According to transition-state theory on HSE06-D3(BJ)//r²SCAN+rVV10, PH3 adsorbed on SiOCH model surface of methylated a-SiO₂ (2.8 Si-CH₃/nm², 1.4 OH/nm²) (A = 1.45 nm², P = 10 Pa) (remark: not checked against measurements; one patch of a glass that a learned potential made; the slab may have a lower form) has a log10(θ) at adsorption-desorption equilibrium for the intact molecule, 250 °C, reactions ignored of -6.1.